Computed values

formula; space group; functional; result
hollandite-type KIr4O8; I4/m, #87; DFT (r2SCAN); magnetic moment per atom 0.23 μB per atom
La6ScTe8; R-3; r2SCAN+rVV10; Fermi-level DOS including spin-orbit effects 0.40 per eV per atom